Computed values

We ran LDA on Mg$_2$GeO$_4$ (space group Cmc2$_1$) (remark: doubtful: it includes the strain energy of another functional's geometry) and found that its ΔH$_f$ is -2.66 eV atom⁻¹.
When CdHgZn$_4$S$_4$Se$_2$ (space group Cm) is calculated with LDA (remark: doubtful: it includes the strain energy of another functional's geometry), the ΔH$_f$ is -0.67 eV atom⁻¹.
We ran mBEEF on Rb$_3$K$_2$AgSb$_2$ (space group R$\bar{3}$m) and found that its ΔH$_f$ is -0.50 eV atom⁻¹.
We ran PET-OMat-S (machine-learned potential) on PbGe3Si2N8 (space group R-3m) and found that its ΔH$_f$ is 0.06 eV atom⁻¹.
When NaInSeTe (space group R3m) is calculated with PBEsol, the ΔH$_f$ is -0.57 eV atom⁻¹.
When Ba$_2$ZrPdO$_6$ (space group Fm$\bar{3}$m) is calculated with r2SCAN, the ΔH$_f$ is -2.67 eV atom⁻¹.
We ran MACE-MPA-0 (machine-learned potential) on Ga3AlP2Sb2 (space group P3m1) and found that its ΔH$_f$ is -0.24 eV atom⁻¹.
Experiment gives ZnMoO4 (P-1) a formation enthalpy of -1139.7 kJ/mol. We ran r²SCAN+rVV10 on ZnMoO$_4$ (space group I4$_1$/a) and found that its ΔH$_f$ is -1.95 eV atom⁻¹.
We ran PBEsol on Ta$_4$SnC$_2$P (space group P$\bar{6}$m2) and found that its ΔH$_f$ is -0.65 eV atom⁻¹.
When SnNI (space group P4/nmm) is calculated with SevenNet-0 (machine-learned potential) (remark: doubtful: it includes the strain energy of another functional's geometry), the ΔH$_f$ is 0.15 eV atom⁻¹.
When ordered GaGeTe$_{0.5}$S$_{0.5}$ (space group P2/m) is calculated with LDA, the ΔH$_f$ is -0.32 eV atom⁻¹.
We ran r2SCAN on HfPtGe (space group P-62m) and found that its ΔH$_f$ is -0.91 eV atom⁻¹.
When half-Heusler NbRuSb is calculated with HSE06, the ΔH$_f$ is -0.67 eV atom⁻¹.
We ran PBEsol+SOC on InAl$_3$AsBi$_3$ (space group Amm2) and found that its ΔH$_f$ is 0.04 eV atom⁻¹.
When ScHfRuFe (space group F-43m) is calculated with r2SCAN, the ΔH$_f$ is -0.35 eV atom⁻¹.
When Cd5SeTe4 (space group I-4m2) is calculated with LDA (remark: doubtful: it includes the strain energy of another functional's geometry), the ΔH$_f$ is -0.36 eV atom⁻¹.
We ran r2SCAN on Mg$_4$PtAgGe$_2$ (space group P$\bar{6}$m2) and found that its ΔH$_f$ is -0.27 eV atom⁻¹.
We ran r²SCAN+D3(BJ) on Ti3AlN2 (space group P63/mmc) and found that its ΔH$_f$ is -1.56 eV atom⁻¹.
When TiNb$_5$C$_3$ (space group R3) is calculated with LDA (remark: doubtful: it includes the strain energy of another functional's geometry), the ΔH$_f$ is -0.54 eV atom⁻¹.
We ran r2SCAN on Ti$_2$VCN$_2$ (space group Imm2) and found that its ΔH$_f$ is -1.45 eV atom⁻¹.
When NiCo$_3$Si$_4$ (space group R3) is calculated with PBEsol, the ΔH$_f$ is -0.69 eV atom⁻¹.
We ran optB88-vdW on Bi1 Cs2 I6 In1 (space group R-3) (remark: doubtful: it includes the strain energy of another functional's geometry) and found that its ΔH$_f$ is -1.26 eV atom⁻¹.
We ran r2SCAN on LiBaGaSb2 (space group I-4m2) and found that its ΔH$_f$ is -0.80 eV atom⁻¹.
When Mg$_2$Cu$_6$B (space group Fm$\bar{3}$m) is calculated with HSE06, the ΔH$_f$ is 0.04 eV atom⁻¹.
We ran MACE-MPA-0 (machine-learned potential) on Au$_5$Ni (space group P4/mmm) and found that its ΔH$_f$ is 0.03 eV atom⁻¹.
We ran r²SCAN+rVV10 on AlSiSe (space group R$\bar{3}$m) and found that its ΔH$_f$ is -0.57 eV atom⁻¹.
When Zr$_2$Co$_2$Ni (space group Immm) is calculated with PBEsol, the ΔH$_f$ is -0.35 eV atom⁻¹.
We ran PBEsol on Ti4AlSiN2 (space group P-6m2) and found that its ΔH$_f$ is -1.34 eV atom⁻¹.
We ran SevenNet-0+D3(BJ) (machine-learned potential) on AgAuCl4 (space group C2/c) and found that its ΔH$_f$ is -0.48 eV atom⁻¹.
When YAuOSe (space group Cmme) is calculated with HSE06, the ΔH$_f$ is -2.04 eV atom⁻¹.
We ran PBEsol on Sn$_2$Pb$_3$Se$_2$Te$_3$ (space group R3m) and found that its ΔH$_f$ is -0.40 eV atom⁻¹.
When Mg$_3$BAsO$_3$ (space group P6$_3$/mmc) is calculated with SOGGA (remark: doubtful: it includes the strain energy of another functional's geometry), the ΔH$_f$ is -1.88 eV atom⁻¹.